Computed values

Crystal, Symmetry, Method, Cell volume per atom [Å^3/atom]
Nb2Br5Cl3, Cm, PBE+D3(BJ), 27.3
Pd2SeTe, #187, SevenNet-l3i5 (machine-learned potential), 20.7